Simulation summary

| crystal | symmetry | case | method | result |
|---|---|---|---|---|
| Ba4SnGe3O12 | P1 | -1% biaxial strain in the (001) plane | DFT-PBEsol | energy difference ΔE with respect to the unstrained lattice 1.280 meV/atom; half-trace of the in-plane stress tensor (compression negative) -1.134 GPa |
| cubic BaTiO3 | Pm-3m | +4.5% shear strain between [001] and [110] | DFT-r2SCAN | energy difference ΔE with respect to the unstrained lattice 10.72 meV/atom; tangential stress 5.967 GPa |
| Ag3PS4 | I-42m | -3% biaxial strain in the (001) plane | SCAN+rVV10 | energy difference ΔE with respect to the unstrained lattice 5.192 meV/atom; half-trace of the in-plane stress tensor (compression negative) -1.399 GPa |
| OsCl4 | Cmmm | +2% biaxial strain in the (001) plane | PET-OMat-S+D3(BJ) (machine-learned potential) | energy difference ΔE with respect to the unstrained lattice 0.571 meV/atom; half-trace of the in-plane stress tensor (compression negative) 0.259 GPa |
| TiPtS2Se2 | P-3m1 | -2.25% biaxial strain in the (11-20) plane, other dimensions held | optB88-vdW | energy difference ΔE with respect to the unstrained lattice 7.175 meV/atom; half-trace of the in-plane stress tensor (compression negative) -2.563 GPa |
| La2FeAlO6 | C2/m | +2% biaxial strain in the (001) plane | MACE-MPA-0 (machine-learned potential) | energy difference ΔE with respect to the unstrained lattice 8.820 meV/atom; half-trace of the in-plane stress tensor (compression negative) 5.833 GPa |
| cesium lanthanum tin oxide CsLaSn2O6 | P4/mmm | -1.5% uniaxial strain along [001] | DFT-r2SCAN | energy difference ΔE with respect to the unstrained lattice 2.971 meV/atom; axial stress under uniaxial loading (tensile positive) -4.298 GPa |
| TlSe-type InGaTe2 | I4/mcm | -3% biaxial strain in the (100) plane | DFT-r2SCAN | energy difference ΔE with respect to the unstrained lattice 10.12 meV/atom; half-trace of the in-plane stress tensor (compression negative) -1.765 GPa |
| LaRhNiSnSb | P4/nmm | -1% biaxial strain in the (100) plane | PET-OMat-S (machine-learned potential) | energy difference ΔE with respect to the unstrained lattice 2.229 meV/atom; half-trace of the in-plane stress tensor (compression negative) -1.729 GPa |
| scheelite-type calcium molybdate | I41/a | -0.8% biaxial strain in the (100) plane | DFT-r2SCAN | energy difference ΔE with respect to the unstrained lattice 0.930 meV/atom; half-trace of the in-plane stress tensor (compression negative) -1.136 GPa |
| Sm4SbSe3 | I4/mmm | -2% biaxial strain in the (001) plane | PET-OMat-S (machine-learned potential) | energy difference ΔE with respect to the unstrained lattice 13.14 meV/atom; half-trace of the in-plane stress tensor (compression negative) -4.086 GPa |
| brownmillerite Sr2In2O5 | - | -1% uniaxial strain along [010] | DFT-PBEsol | energy difference ΔE with respect to the unstrained lattice 0.666 meV/atom; axial stress under uniaxial loading (tensile positive) -1.243 GPa |
| HfTiTa2Si8 | P2 | +2.25% shear strain between [001] and [010] | PET-OMat-S (machine-learned potential) | energy difference ΔE with respect to the unstrained lattice 2.148 meV/atom; tangential stress 2.051 GPa |
| chalcopyrite-type zinc tin antimonide | - | +0.8% uniaxial strain along [110] | DFT-r2SCAN | energy difference ΔE with respect to the unstrained lattice 0.429 meV/atom; axial stress under uniaxial loading (tensile positive) 0.554 GPa |
| potassium tantalum niobium oxide K4Ta3NbO12 | Im-3m | +2% biaxial strain in the (111) plane, other dimensions held | DFT-PBEsol | energy difference ΔE with respect to the unstrained lattice 13.56 meV/atom; half-trace of the in-plane stress tensor (compression negative) 8.462 GPa |
| intermetallic Pd2Pt6In | Imm2 | +2.25% biaxial strain in the (100) plane | SevenNet-l3i5 (machine-learned potential) | energy difference ΔE with respect to the unstrained lattice 7.107 meV/atom; half-trace of the in-plane stress tensor (compression negative) 2.957 GPa |
| intermetallic PtSn4 | Ccce | +1% uniaxial strain along [100], other dimensions held | PET-OMat-S (machine-learned potential) | energy difference ΔE with respect to the unstrained lattice 0.674 meV/atom; axial stress under uniaxial loading (tensile positive) 0.898 GPa |
| Zr3Pt2NiGe3 | P3m1 | +0.5% biaxial strain in the (11-20) plane | PET-OMAD-S (machine-learned potential) | energy difference ΔE with respect to the unstrained lattice 0.671 meV/atom; half-trace of the in-plane stress tensor (compression negative) 1.171 GPa |
| SiGe7 | P-4m2 | +3% uniaxial strain along [001] | MACE-MPA-0 (machine-learned potential) | energy difference ΔE with respect to the unstrained lattice 5.135 meV/atom; axial stress under uniaxial loading (tensile positive) 2.372 GPa |
| calcium phosphide Ca5P8 | C2/m | +2% biaxial strain in the (001) plane | SevenNet-0 (machine-learned potential) | energy difference ΔE with respect to the unstrained lattice 4.757 meV/atom; half-trace of the in-plane stress tensor (compression negative) 1.628 GPa |
| Sc4SbS2 | Cmcm | -4.5% biaxial strain in the (001) plane, other dimensions held | PET-OMAD-S (machine-learned potential) | energy difference ΔE with respect to the unstrained lattice 54.78 meV/atom; half-trace of the in-plane stress tensor (compression negative) -10.85 GPa |
| Cs2NaCoC6N6 | Fm-3m | +2.4% biaxial strain in the (001) plane | MACE-MPA-0 (machine-learned potential) | energy difference ΔE with respect to the unstrained lattice 3.546 meV/atom; half-trace of the in-plane stress tensor (compression negative) 1.075 GPa |
| Fe5CoPd2Ni2 | P4/mmm | +2% biaxial strain in the (001) plane | PET-OMat-S (machine-learned potential) | energy difference ΔE with respect to the unstrained lattice 3.984 meV/atom; half-trace of the in-plane stress tensor (compression negative) 2.541 GPa |
| intermetallic Cu3Sn | P63/mmc | -1.2% biaxial strain in the (11-20) plane | DFT-PBEsol | energy difference ΔE with respect to the unstrained lattice 1.895 meV/atom; half-trace of the in-plane stress tensor (compression negative) -1.903 GPa |